Simulation summary

| compound | space group | system | method | remark | result |
|---|---|---|---|---|---|
| amorphous Ga-Zn oxide (Ga:Zn = 1:1) | - | Ga atom (bonded to 4 O at 1.83 to 1.86 Å), defect-free, quenched sample 1 | HSE06 on r2SCAN geometries | such values missed their lab check; a learned potential made the glass | ⁷¹Ga QCC (C_Q) 11.2 MHz |
| low-density non-crystalline InGaZnO4 (mass density 5.53 g/cm³) | - | O atom (bonded to 2 In and 2 Zn at 1.96 to 2.16 Å), pristine, quenched model 2 | DFT (r2SCAN) | such values missed their lab check; a learned potential made the glass | ¹⁷O C_Q 1.81 MHz; η (EFG) 0.41 |
| RuO(C6H6)* dissociation into RuO* and C6H6* on Ru(10-15) | - | - | r2SCAN+rVV10//rev-vdW-DF2 | the same calculation in rev-vdW-DF2 missed its lab check; a bond is so stretched that an adsorbate may be little more than its pieces | activation barrier relative to the adsorbed reactant 0.30 eV |
| amorphous form of In2O3 | - | In atom (neighbours O at 2.06, 2.10, 2.17, 2.20 and 2.44 Å; nearest metal In at 3.29 Å; 1.91 Å from the defect) at an O vacancy (charge +1; the missing O was bonded to 4 In; nearest metals In at 1.9 Å, In at 2.2 Å, In at 2.3 Å, In at 2.6 Å and In at 3.6 Å) | HSE06 on r2SCAN geometries | a learned potential made the glass; it may ionize in a larger cell; this form is never the stable one in HSE06 | atomic s spin population ρs in the PAW sphere 0.029 electrons; p component of the local spin magnetization in the PAW sphere 0.022 electrons; local d spin magnetization in the PAW sphere 0.005 electrons |
| hydroxylated monoclinic HfO2(-111) surface (2.3 terminal OH/nm², 2.3 bridging OH/nm²) | - | F atom (bonded to N; one of 3 alike) of intact adsorbed NF3, adsorbate coverage of 0.76 per nm² | r2SCAN ΔSCF on r2SCAN+rVV10 geometries | not checked against measurements; at best metastable, as a reacted form is lower; less sure, as electrons probably drifted into a level that the hole pulls down | EB(F 1s) − EB(F 1s, F bonded to N in NF3 gas) -1.26 eV; final-state relaxation contribution to the F 1s chemical shift from fluorine bonded to nitrogen in the free NF3 molecule -1.80 eV |
| bare (101)-oriented anatase TiO2 substrate | - | ordered monolayer of the alcohol C4H10O (R-OH → RO* + H*, R = butyl, H* on a surface anion), 5.17 molecules per square nanometre, with 2 in the computational cell | optB88-vdW on rev-vdW-DF2 geometries | this kind of calculation missed its lab check; such changes were mostly too negative; protons moved, so the layer isn't quite the equation's product | vacuum level shift ΔE_vac on coating, excluding band bending -2.14 eV |
| loss of one H from SiH3OC(CH3)(CHC(CH3)(O))* to form SiH2OC(CH3)(CHC(CH3)(O))* and H* on nickel (111) | - | - | harmonic transition-state theory on rev-vdW-DF2 | this method missed its lab check on barriers; it probably has a faster way to split; no saddle was found on the path; further bonds break past the saddle | log10 kb (s⁻¹ per site, unit coverages) at 300 °C -6.1; base-10 logarithm of the reactive sticking coefficient at 300 °C 0.0 |
| the gas-phase silylation Zn(C2H5)2 + SiH4 → Zn(C2H5)(SiH3) + C2H6 | - | - | transition-state theory with Eckart tunneling on PBE0-D3(BJ)//ωB97X-D3(BJ) | not checked against measurements | log₁₀[k∞(100 °C)/(cm³ molec⁻¹ s⁻¹)] -32.7; log₁₀[k∞(200 °C)/(cm³ molec⁻¹ s⁻¹)] -28.6; log₁₀[k∞(300 °C)/(cm³ molec⁻¹ s⁻¹)] -25.8; log₁₀[k∞(400 °C)/(cm³ molec⁻¹ s⁻¹)] -23.8 |
| initial complex formed between MoO2Cl2 and SiCl2 in the gas phase en route to the insertion product MoO2(SiCl3)Cl | - | calculated as a singlet | ωB97X-D3(BJ) | - | entropy difference ΔS vs. free reactants (298 K, 1 bar) -170.5 J/(mol K); d(Mo–Cl) of the additional bond between the reactants 2.74 angstrom; Mayer bond index of the additional Mo–Cl bond joining the two reactants 0.44; d(O–Si) of the additional bond between the reactants 1.90 angstrom; Mayer bond index of the additional O–Si bond joining the two reactants 0.60; net Hirshfeld charge on the first reactant moiety 0.12 e |
| H_i defect in amorphous In-Ga oxide, cation ratio In:Ga = 2:1 | - | number of atoms: 180, sample index: 5 | HSE06 + transition-state theory with r2SCAN prefactors | a learned potential made the glass; the activation energy is too high, to judge by measurements | log10(D [cm²/s]) (q = +1, T = 100 °C) -17.6; log10(D [cm²/s]) (q = +1, T = 200 °C) -14.2; log10(D [cm²/s]) (q = +1, T = 300 °C) -12.0; log10(D [cm²/s]) (q = +1, T = 400 °C) -10.5 |
| adsorbed PH2 on Al/Rh-terminated RhAl(110) | - | - | r2SCAN+rVV10//rev-vdW-DF2 | the same calculation in rev-vdW-DF2 missed its lab check | ΔE_form (ref. PH3(g) and H2(g)) -1.93 eV |
| ZB indium(III) arsenide | - | Sc atom occupying an In lattice site (Sc_In), charge state 0, 1×10²⁰ defects per cm³ | r2SCAN + T-matrix and Boltzmann transport | this method missed its lab check; the host's gap nearly or wholly closes in this functional | κ_lat(200 K) 21.5 W/(m·K); κ_lat(400 K) 11.8 W/(m·K); κ_lat(600 K) 7.90 W/(m·K) |
| non-polar orthorhombic (Pbcn) Hf0.5Zr0.5O2 with Ge on 3.12% of the cation sites and uncompensated vacancies on 1.56% of the O sites | - | stress-free, one quasi-random Zr16Hf15GeO63 cell | r2SCAN+rVV10 | - | effective coordination number of O 2.9; average bond length of O 2.085 angstrom |
| a-In–Ga–Zn–O with cation ratio In:Ga:Zn = 5:1:6 | - | Zn atom (bonded to 3 O and 1 H; to 4 O without the defect; 1.88 Å from the defect) at an O vacancy holding one H (charge -1; as H on metal; the missing O was bonded to 1 In, 1 Ga and 1 Zn; nearest metals Ga at 1.8 Å, Zn at 2.1 Å, In at 2.7 Å, In at 3.0 Å and Zn at 3.0 Å) | DFT (r2SCAN) | such values missed their lab check; a learned potential made the glass; it may ionize in a larger cell; metals trap two of the electrons, and in HSE06 such forms are almost never as stable as charge +1; includes a lasting rearrangement of the glass | C_Q (e²qQ/h) of ⁶⁷Zn 24.9 MHz; η (EFG) 0.11 |
| BAs | F-43m | slip by 1/2[1-10] on (111), in the glide set | DFT (r2SCAN) | not checked against measurements | unstable stacking fault energy γ_usf with relaxation only normal to the slip plane 6200 mJ/m²; normalized displacement at the GSFE curve maximum, with atoms relaxed only normal to the fault plane 0.5; ideal shear strength (atoms relaxed only normal to the slip plane) 71.46 GPa |
| gas-phase reaction [BiCl3]2 → 2 BiCl3 | - | - | a collision-limit estimate on ωB97M(2)//PBE0-D3(BJ) | not checked against measurements | maximum possible log10 k∞ at 200 °C, k∞ in s⁻¹ 12.5 |
| Ir | Fm-3m | in shear on (110) along [1-10], other stresses relaxed | DFT-PBEsol | past the first instability in r2SCAN | shear force per unit deformed area at 29.8% shear strain 32.5 GPa; shear force per unit deformed area at 31.5% shear strain 30.7 GPa |
| amorphous SiO2 with a surface F coverage of 4.1 nm⁻² | - | etch step (*O)2SiF2 + CHF3(g) → (*O)SiF3 + *OCHF2 (CHF3 breaking the Si-O back bond), site: Si, initial bonds: F 1.56 Å, F 1.58 Å, O 1.60 Å, O 1.61 Å, bond broken: 1.61 Å, cell area: 1.45 nm² | r2SCAN+rVV10 | one patch of a glass that a learned potential made; one site of one small amorphous model; the surface is metastable, as it has a lower form; charges from the smooth valence density | q_Bader(TS) summed over the atoms from the gas 0.00 e; Bader charge summed over all atoms from the incoming gas in the adsorbed-product configuration -0.25 e |
| glassy phosphosilicate network of composition Si32P4O74 with 0.125 P atoms per Si | - | one Xe atom | transition-state theory on rev-vdW-DF2 on r2SCAN+rVV10 geometries | not checked against measurements; the glass is a bond-switching model; uncertain by an order of magnitude or more; a real film may be far more permeable; in some cells the gas only turns or shifts at the saddle, or counted from a lower form of the glass | log₁₀[P/(mol m⁻¹ s⁻¹ Pa⁻¹)] for the dilute gas at 25 °C, 5-cell median -54.6; log₁₀[P/(mol m⁻¹ s⁻¹ Pa⁻¹)] for the dilute gas at 200 °C, 5-cell median -39.8; log₁₀[P/(mol m⁻¹ s⁻¹ Pa⁻¹)] for the dilute gas at 400 °C, 5-cell median -32.3; log₁₀[P/(mol m⁻¹ s⁻¹ Pa⁻¹)] for the dilute gas at 900 °C, 5-cell median -24.7 |
| Ir(C2H4)Cp adsorbed on Al/Ir-terminated IrAl(110) | - | - | rev-vdW-DF2 | - | Bader charge on the adsorbate (net) -1.13 e; work-function difference between the surface with and without the adsorbate, one adsorbate per 1.02 nm² -0.99 eV; largest harmonic frequency of the adsorbed species 3098 cm^-1 |
| bare Cu(111) | - | ordered monolayer of the thiol C6H5F9S (R-SH → RS* + ½ H2, R = 1H,1H,2H,2H-perfluorohexyl), 3.64 molecules per nm², 2 per cell | BEEF-vdW on rev-vdW-DF2 geometries | not checked against measurements; without the metal adatoms that real thiolates bind | grafting energy per molecule from the vapour onto the ungrafted surface (favourable when negative) -1.27 eV |
| 4H-silicon carbide | P63mc | H interstitial (H_i), total magnetic moment 1 μB for q = 0 and 0 μB for q = -1, metastable configuration at q = -1 | hybrid DFT (HSE06) | one charge is never the lowest (negative U) | ΔQ in the one-dimensional configuration coordinate diagram (0/-1) 1.09 amu^½ Å; largest atom displacement on changing charge state, 0/-1 0.19 angstrom |
| the reaction N2H4* → NH2NH* + H* on Mo(110) precovered with 8.0 O per nm² | - | 1.12 nm² cell | RPBE//rev-vdW-DF2 | not checked against measurements | reaction energy for separately adsorbed reactants and products -0.58 eV |
| a-Si3N4 slab terminated by NH2 (4.3 nm⁻²) and NH (4.3 nm⁻²) | - | (benzene)(1,3-cyclohexadiene)ruthenium adsorbed on a full inhibitor layer of acetylacetone (enol) (bound by Hacac + NH2* → C5H7O2* + NH3; 3.4 per nm²), less one molecule per cell,, 1.16 nm² supercell | HSE06-D3(BJ)//r2SCAN+rVV10 | not checked against measurements; one patch of a glass that a learned potential made; the slab has a lower form | energy of molecular adsorption, with negative values meaning bound -0.64 eV |
| H-passivated Si(110) slab, one H per top Si atom, with 0.8 HCl per square nanometre adsorbed on it | - | reaction HCl(g) → HCl(surface, split or whole), 1.25 nm² surface cell | HSE06//r2SCAN+rVV10 | r2SCAN+rVV10 missed its lab check on metals; a rebuilt layer, which a real surface needn't reach | average ΔE of reaction over the coverage range from zero to the present coverage -0.20 eV |
| N dopant at the O site of amorphous In-Zn-O with cation ratio In:Zn = 1:5 | - | O site originally coordinated by three Zn (1.90, 1.91, 1.92 Å) and one In (2.30 Å), EF at the CBM, referenced to ½N2 and ½O2 | HSE06 (relaxed in HSE06) | a learned potential made the glass; not checked against measurements, and a related check on crystals missed; one site in one model; may include the glass's own relaxation | formation energy in charge state +1 5.73 eV; formation energy in charge state -1 3.95 eV |
| TaCl3(OH)⁻(g) → TaCl2(OH)(g) + Cl⁻(g) | - | - | ωB97M-V//ωB97X-D3(BJ) | not checked against measurements; spin-contaminated; a ground state's spin is unsure | reaction energy for dissociation at 0 K 2.28 eV |
| Ag_6 cluster on monolayer WS2 | - | lowest-energy geometry found, no chemical reaction with the support | r2SCAN+rVV10 | this method missed its lab check; the program warned about an electronic state | dissociation energy for loss of one atom as an isolated adatom 2.09 eV |
| wurtzite Al0.75Sc0.25N with Hf on 8.33% of the cation sites and C on 8.33% of the anion sites | - | zero external stress, single Al32Sc12Hf4C4N44 SQS cell, concerted ferroelectric switching via layered hexagonal geometry | DFT (r2SCAN) | the same calculation in r2SCAN+rVV10 missed its lab check; real films switch at far lower fields | intrinsic coercive field from max. dE/dP along the path, forward switching 14.8 MV/cm; intrinsic coercive field from the maximum slope of the switching path, backward 12.4 MV/cm |
| aqueous etch step in which H2O, aided by the F⁻ ion, breaks the Si-O bond of the SiO2 model cluster Si(OH)3-OSi(OH)3 | - | 3 added explicit waters, c(etchant) = 1 mol/L, along the associative path | LC-ωPBE-D3(BJ)/SMD//B3LYP-D4 | this method missed its lab check | effective activation Gibbs energy at 25 °C (maximum rise above the lowest preceding minimum, reactants included) 66.7 kJ mol⁻¹; decadic logarithm of the Eyring–Polanyi rate per bond in s⁻¹ at 25 °C with etchant at 1 mol dm⁻³ 1.1 |
| ScAl7N8 | Cm | As on Al's site, an ordered alloy, on the 2a site with 4 N neighbours at a mean 1.91 Å | hybrid DFT (HSE06) | a charge may not be stable; the host's gap may be too narrow | transition level (−2/−4) above Ev 5.19 eV; transition level (−2/−4) below Ec 0.18 eV |
| dissociation of adsorbed SiCl3F into adsorbed SiCl2F and an adsorbed Cl atom on Si-terminated IrSi(011) (axes b < a < c) | - | - | harmonic transition-state theory on optB88-vdW//rev-vdW-DF2 | the same calculation in rev-vdW-DF2 missed its lab check on barriers | log10 of the forward rate constant in s⁻¹ at 200 °C 3.3; log10 of the forward rate constant in s⁻¹ at 300 °C 4.9; log10 of the forward rate constant in s⁻¹ at 400 °C 6.0; log10 kb (s⁻¹ per site, unit coverages) at 300 °C -8.1; base-10 logarithm of the reactive sticking coefficient at 300 °C -7.0 |